Calculated properties

formula & space group & case & functional & remark & result \\
\hline
4H-SiC & P63mc & Si on C's site next to interstitial O, on the quasi-cubic site of C, net spin 1 μB at charge +1 and 0 μB at charge 0 & DD-r2SCAN & one charge is never the lowest (negative U); from an extrapolated curve; such barriers missed their lab check, and real ones can be far lower & classical capture barrier from the configuration-coordinate curves (hole capture at charge 0) 0.22 eV \\
Ni$_{2}$Al$_{3}$ & P$\bar{3}$m1, No. 164 & vacancy-mediated Zn diffusion, on Ni's site, paired with a vacancy of Ni & PBEsol on r2SCAN geometries & the same calculation in r2SCAN missed its lab check; an upper bound & activation energy of diffusion at a fixed vacancy concentration 2.73 eV \\
thermal ALD of NiAl on Al/Ni-terminated NiAl(110) from Ni(CH2CHCH2)Cp, then AlH(CH3)2 & - & doses: 10 Pa for 2 s then 100 Pa for 10 s, with 5 s purges & a mean-field microkinetic model on optB88-vdW//rev-vdW-DF2 (worse than guessing on published processes) & this model missed its lab check; the model has no sink for the precursor's carbon, so any that stays limits growth; saturation is unsure, as dense layers rebuild the surface; the cycles deposit an excess of the co-reactant's metal, with solid C favoured; the co-reactant alone keeps depositing its own metal & net Al growth per cycle (300 °C) 8.7 atoms/nm² \\
Ru(0001) with hcp-site O at one-quarter-monolayer coverage in a (2×2) arrangement & - & band of the antisymmetric deformation of CH3 bonded to C (2 modes per cell) at the reacting site after the step Pt(MeCp)Me3 → Pt(MeCp)Me2* + Me*, 1.0 nm² cell & r2SCAN+rVV10 & the product may have lower forms & share of the named motion in the band 79 % \\
hydroxylated rutile SnO2(110), with 4.7 terminal OH and 4.7 bridging OH per nm² & - & ordered monolayer of the silanetriol C4H12O3Si (O-H* + R-Si(OH)3 → O-Si(OH)2R* + H2O, R = butyl) & optB88-vdW on rev-vdW-DF2 geometries & not checked against measurements; sensitive to the slab's thickness; the silanes aren't cross-linked; a small difference, which magnifies errors; at one density or more, includes a rearrangement of the surface & reaction energy per added molecule (on going from 3.11 to 4.66 per nm², negative if favourable) -0.4 eV \\
layer of atomic hydrogen on the (100) surface of rhodium & - & 10.4 H atoms/nm² & r2SCAN+rVV10 on rescaled rev-vdW-DF2 geometries & the same calculation in rev-vdW-DF2 missed its lab check on pure metals & mean adsorption energy per H atom (H taken from gaseous ½ H2, negative if exothermic) -0.62 eV \\
fluorinated β-Ga$_{2}$O$_{3}$(010) surface carrying 2.9 terminal plus 8.7 bridging F per nm² & - & surface Ga atom (bonded to 5 O and F; 2.9 Å below the adsorbate-free surface's top heavy atom) beside reacted SiMe3Cl (split into C3H9Si (on F) and Cl (on Ga)), coverage 0.73 per nm² & HSE06 ΔSCF on r2SCAN+rVV10 geometries & its lab check passed, but had no case like this; the surface is metastable, as it has a lower form; other products may be lower & core-level Ga 2p3/2 binding-energy shift (relative to the substrate's own line) 0.02 eV \\
bare monoclinic HfO2(-111) & - & Cl atom (bonded to Ta, and to Hf of the surface; one of 2 alike) of intact adsorbed TaCl5, coverage 0.76 per nm² & r2SCAN ΔSCF on r2SCAN+rVV10 geometries & not checked against measurements & core-level Cl 2p3/2 binding-energy shift (relative to Cl bonded to Ta in gaseous TaCl5, a mean over 5 such atoms) -1.99 eV; initial-state part of the Cl 2p3/2 shift (relative to Cl bonded to Ta in gaseous TaCl5, a mean over 5 such atoms) -0.92 eV; final-state (screening) part of the Cl 2p3/2 shift (relative to Cl bonded to Ta in gaseous TaCl5, a mean over 5 such atoms) -1.07 eV \\
antiferrodistortive SrTiO$_{3}$ & - & $\mathrm{Ag_{Ti}}$, charge 0, spin 1/2, about C1 symmetry, nucleus: Ti with 6 O at 1.87 to 2.05 Å, 3.96 Å from the atom with the most spin, mean of 2 alike & r2SCAN on HSE06 geometries & this charge is never the stable one; some of the distortion may be the host's own & net spin on the atom (in its Voronoi cell) 0.023 electrons \\
HfN & Fm$\bar{3}$m, No. 225 & solute Cd atoms, rich limits set by the pure elements or spontaneous vacancies, ignoring other compounds & RPBE on r2SCAN geometries & the same calculation in r2SCAN missed its lab check & equilibrium activation energy of diffusion by Hf vacancies, from its most stable site (Hf-rich) 4.72 eV; equilibrium activation energy of diffusion by N vacancies, from its most stable site (Hf-rich) 5.77 eV; equilibrium activation energy of diffusion by Hf vacancies, from its most stable site (N-rich) 3.95 eV; equilibrium activation energy of diffusion by N vacancies, from its most stable site (N-rich) 8.07 eV \\
C dangling bond (backed by three Si, a C adatom over a second-layer C) with added Cl near the interface of SiO2 on the polar faces of 4H-SiC & - & 0.4 Å into the amorphous SiO2 from interface 1, the Si face, (0001), of 4H-SiC against SiO2 & TASK & one site in one model; a lower structure may be missing; the passivant also bonds to other atoms; the defect moves or rebonds away from this site; the same calculation in HSE06 missed its lab check & transition level above valence band of 4H-SiC (+2/0) 0.63 eV \\
c-In$_{2}$O$_{3}$ & - & vanadium dopant on an In site, charge 0, spin 1, on the In site with 6 O at a mean 2.19 Å, about C2 symmetry, nucleus: In with 6 O at 2.16 to 2.21 Å, 3.34 Å from the atom with the most spin, mean of 2 alike & PBEsol on HSE06 geometries & the isotropic part lacks core polarization & isotropic ¹¹⁵In hyperfine coupling a 151 MHz; axial ¹¹⁵In hyperfine coupling b (A∥ = a + 2b) 0.88 MHz \\
clean (0001) surface of cobalt & - & band of the Mo-Cl stretch of Cl bonded to Mo (one mode per cell) at the reacting site after the step MoO2Cl2 → MoOCl2* + O*, 0.8 nm² cell & r2SCAN+rVV10 & not checked against measurements; the product may have lower forms & infrared intensity (per cell, field normal to the surface) 22 km/mol \\
interstitial Cu at the Σ3 (111)[1-10] symmetric tilt grain boundary in rock-salt TiN & - & one solute atom per 0.70 nm² & PBEsol & not checked against measurements; the fracture surfaces are metastable & Rice-Wang change in the work of separation per solute atom (negative if embrittling) (solute at its most stable site on either fracture surface) -7.78 eV \\
bare (10$\bar{1}$0) surface of wurtzite ZnO & - & etch step *OH + *OH → *O + H2O(g) (H2O forming from OH and a neighbouring OH; once the site has reacted with 2 HF), 1.34 nm² cell & r2SCAN+rVV10 & not checked against measurements; the initial surface may have a lower form & activation barrier 1.78 eV; reverse barrier (from the adsorbed products) 1.20 eV \\
In-Ga-Zn oxide (amorphous, 10:1:1 metal atomic ratio) & - & In atom (bonded to 5 O; to 4 O without the defect; 3.14 Å from the defect) at an O vacancy with one H 2.3 Å away (charge -1; as H on metal; the missing O was bonded to 3 In; the metals nearest to the vacant site are In at 1.5 Å, In at 1.9 Å, In at 2.3 Å, In at 3.1 Å and In at 3.5 Å) & r²SCAN & such values missed their lab check, which had only other elements; a learned potential made the glass; it may ionize in a larger cell; metals trap two of the electrons, and in HSE06 such forms are almost never as stable as charge +1 & quadrupole coupling C_Q of ¹¹⁵In 258 MHz; field-gradient asymmetry η 0.64 \\
zinc-blende BP & F-43m & Sc on B's site & r²SCAN & - & distance from the Sc atom to its nearest neighbour, P (charge +2) 2.30 Å; displacement of the Sc atom from the lattice site (charge +2) 0.79 Å; distance from the Sc atom to its nearest neighbour, P (charge +1) 2.32 Å; displacement of the Sc atom from the lattice site (charge +1) 0.74 Å; distance from the Sc atom to its nearest neighbour, P (charge 0) 2.26 Å; displacement of the Sc atom from the lattice site (charge 0) 0.93 Å \\
rutile TiO2 & P42/mnm & Co on Ti's site, charge +2, spin 3/2, about Cs symmetry, nucleus: O with 3 Ti at 1.87 to 2.14 Å, 2.72 Å from the atom with the most spin & PBEsol on HSE06 geometries & a lower, rearranged state exists & isotropic ¹⁷O hyperfine coupling a -1.84 MHz; axial ¹⁷O hyperfine coupling b (A∥ = a + 2b) 1.50 MHz; quadrupole coupling eQVzz/h of ¹⁷O -1.44 MHz; net spin on the atom (in its Voronoi cell) 0.052 electrons \\
TiSi$_{2}$ & Cmcm, No. 63 & $\mathrm{In_{Ti}}$, rich limits set by the pure elements or spontaneous vacancies, ignoring other compounds & RPBE on r2SCAN geometries & not checked against measurements & solution energy (Ti-rich, In from bulk In) 5.33 eV; solution energy (Si-rich, In from bulk In) 3.96 eV \\
Zr & P6$_{3}$/mmc, No. 194 & migration of the C interstitial, in the fastest direction, within the (001) plane, under 1 bar each of CH4 and H2, as if the solution stayed dilute and no compound formed & RPBE + harmonic transition-state theory on rescaled r2SCAN geometries and vibrations & the same calculation in r2SCAN missed its lab check on diffusivities; beyond the dilute limit, so only a formal value & log10 of the permeability in atoms/(m s) (100 °C) 8.7; log10 of the permeability in atoms/(m s) (400 °C) 17.3; log10 of the permeability in atoms/(m s) (800 °C) 21.6 \\
α-cristobalite SiO$_{2}$(101) surface with 4.9 single silanol groups/nm² & - & reaction O-Zr(NEtMe)3* + H → O-Zr(NEtMe)2(NMeCHMe)* + H2 (hydrogen abstraction by a radical; following O-H* + Zr(NEtMe)4 → O-Zr(NEtMe)3* + HNEtMe; the grafted Zr is bonded to one O and one OH of the surface), 1.63 nm² cell & HSE06-D3(BJ)//r2SCAN+rVV10 & the saddle may be that of another motion & calculated gap of the thin slab with its surface states (at the transition state) 3.19 eV \\
amorphous In-Ga-Zn oxide (In:Ga:Zn = 2:3:1) & - & O atom (of a hydroxyl; neighbours Zn at 2.18 Å (which has 6 O), In at 2.20 Å (3 O), In at 2.28 Å (6 O); H at 1.001 Å; 1.0 Å from the defect) at interstitial H (charge -1; as a hydroxyl; nearest metals Zn at 2.2 Å, In at 2.4 Å, In at 2.6 Å, In at 2.8 Å and Ga at 3.3 Å) & r²SCAN & not checked against measurements; a learned potential made the glass; metals trap two of the electrons, and in HSE06 such forms are almost never as stable as charge +1; without the cell's charged background, about 0.2 eV higher per unit of positive charge; with the core hole its sign may differ & initial-state O 1s binding-energy shift (relative to its element's mean in the defect-free film) 0.63 eV; initial-state O 1s binding-energy shift (relative to the same atom without the defect) 0.80 eV \\
In-Zn-O in the amorphous phase (In:Zn at. ratio 1:2) & - & Zn atom (bonded to 4 O; 3.91 Å from the defect) at an O vacancy holding two H (charge 0; as two H on metals; the missing O was bonded to 1 In and 3 Zn; nearest metals Zn at 1.9 Å, Zn at 2.0 Å, In at 2.1 Å, Zn at 2.7 Å and Zn at 2.9 Å) & LAK on r2SCAN geometries & such values missed their lab check; a learned potential made the glass & quadrupole coupling C_Q of ⁶⁷Zn 27.2 MHz \\
rocksalt PbSe & Fm$\bar{3}$m, No. 225 & $\mathrm{Sn_{Se}}$ & r2SCAN+rVV10 & - & distance from the Sn atom to its nearest neighbour, Se (charge +4) 2.71 Å; displacement of the Sn atom from the lattice site (charge +4) 2.11 Å; distance from the Sn atom to its nearest neighbour, Pb (charge -1) 3.02 Å; displacement of the Sn atom from the lattice site (charge -1) 0.01 Å; distance from the Sn atom to its nearest neighbour, Pb (charge -2) 2.99 Å; displacement of the Sn atom from the lattice site (charge -2) 0.01 Å \\